Calculations on 1T-niobium diselenide [P3̄m1, #164] (under uniaxial strain of -0.75% in the [11̄00] direction) with vdW-DF-cx (remark: without LO-TO splitting) yield a top zone-centre optical mode of 305 cm⁻¹.

Calculations on Hf₂TiSiC₄ [P3m1, #156] with HSE06 yield a calculated E_g of 1.6 eV.